{"formula": "tetragonal ordered In0.5Al0.5Au", "sg": "P4/mmm", "xc": "HSE06", "formation energy [eV/atom]": -0.18}